Computed values

Formula, Space group, System, Method, Remark, Result
Mo₅B₂P, I4/mcm, "(101) face, half a plane of P termination above Mo", DFT-r2SCAN, -, surface energy γ 2.90 J m-2
cadmium telluromolybdate, P-42₁m, Oᵢ defect, r2SCAN+rVV10 with HSE06 band edges, -, unpaired-electron count n_unp at a net charge of +2 0.00; unpaired-electron count n_unp at a net charge of +1 1; unpaired-electron count n_unp at a net charge of 0 0.00; unpaired-electron count n_unp at a net charge of -2 0.00
perovskite sodium uranate(V), -, "(001) face, 2 O termination above O", r2SCAN+U, -, energy of occupied surface states above the valence band maximum 0.35 eV; average surface stress (f_xx + f_yy)/2 (positive in tension) 0.3 N/m
monoclinic zirconia, P2₁/c, F_O-Ga_Zr complex, PBE0, the host may rearrange around F_O–Ga_Zr(+2), (+2/+1) double donor level above the valence band 0.64 eV
BaGa4, I4/mmm, "(001) surface, ending in Ba over Ga", DFT-r2SCAN, -, WF 1.95 eV
cubic Mn₇SrO₁₂, -, "(100) face, SrMn₃O₄ termination above 4 O", DFT-r2SCAN, -, WF 2.67 eV
ZnMgSe₂, Cm, "Mgᵢ defect, optimal growth conditions for forming the defect", r2SCAN+rVV10 with HSE06 band edges, further charges may be stable, formation energy at the VBM for charge state +2 -1.52 eV
Cr₃Sr₂As₂O₂, I4/mmm, "(118) face, half a plane of Cr termination above Sr", DFT-r2SCAN, -, surface energy γ 1.15 J m-2
Si2N2O, Cmc21, Al on Si's site next to C on N's site, DFT-HSE06, -, (0/-1) acceptor level above the valence band 1.24 eV; (0/-1) acceptor level below the conduction band 5.37 eV; (-1/-2) double acceptor level above the valence band 3.82 eV; (-1/-2) double acceptor level below the conduction band 2.78 eV
Hf₂N₂Se, P6₃/mmc, "Nᵢ defect, optimal growth conditions for forming the defect", r2SCAN with HSE06 band edges, -, E_form (E_F at midgap) 4.27 eV
BaBi2O4, C2/m, "Sn on Bi's site, site 4i at 0.43 0 0.74", r2SCAN+rVV10 with HSE06 band edges, -, (+1/-1) transition level above the valence band 2.19 eV; (+1/-1) transition level below the conduction band 1.53 eV
ZB gallium arsenide, -, Sn_Ga-V_As complex, DFT-HSE06, Sn_Ga–v_As(-1) can rearrange into a lower defect; Sn_Ga–v_As can rearrange into a lower defect; v_As can rearrange into a lower defect, "binding energy of the complex (Fermi energy at the conduction band edge, isolated defects minus complex) 1.43 eV"
InHf₂, I4/mmm, "(101) face, Hf termination above In", DFT-r2SCAN, -, WF 3.38 eV
monoclinic hafnium oxide, -, In_Hf-Fᵢ complex, DFT-r2SCAN, In_Hf–F_i can rearrange into a lower defect; F_i can rearrange into a lower defect, "binding energy of the complex ((In_Hf–Fᵢ)′′ formed from In_Hf′ + Fᵢ′, isolated defects minus complex) -0.05 eV"
LaRhSi, P213, "(110) surface, ending in La over LaRhSi", DFT-r2SCAN, -, average surface stress (f_xx + f_yy)/2 (positive in tension) 1.0 N/m
MoSe1.485Te0.515, R3m, random alloy, r2SCAN+rVV10, -, ΔH_f -0.63 eV/atom
Y3Al5O12, -, "Na migration by the interstitial mechanism, garnet, charge +1", DFT-r2SCAN, this method missed its lab check, [1 -1 1] migration barrier 0.43 eV
thorium(IV) nitride, R-3m, "(10-11) face, N termination above Th", DFT-r2SCAN, -, surface energy γ 1.49 J m-2
scheelite-type calcium tungstate, -, N_O defect, DFT-HSE06, -, (0/-1) acceptor level above the valence band 2.23 eV; (0/-1) acceptor level below the conduction band 3.46 eV
protactinium diphosphide, P4/nmm, "(101) face, P termination above P and Pa", DFT-r2SCAN, -, surface energy γ 1.20 J m-2
V₂GaO₅, P-1, "(010) face, 2 O termination above 2 O and 2 Ga and, on the other side, 2 O termination above V₂O₂", DFT-r2SCAN, -, average surface energy 1.14 J m-2; average isotropic surface stress (positive = tensile) 1.0 N/m
Y3Ge7, Cmmm, "(001) surface, ending in 5 Ge over Y3Ge2 and, on the other side, ending in Y3Ge2 over 5 Ge", DFT-r2SCAN, -, average surface energy 1.12 J m-2; average isotropic surface stress (positive = tensile) 1.3 N/m
Sc₅SiO₅, C2/m, "(20-1) face, half a plane of Sc termination above Sc₂O₃", DFT-r2SCAN, -, WF 2.54 eV
InSbSe, Cm, "V_Se defect, at (0.89, 0, 0.22), Wyckoff 2a", DFT-HSE06, further charges may be stable, (0/-1) acceptor level above the valence band 1.51 eV; (0/-1) acceptor level below the conduction band 0.00 eV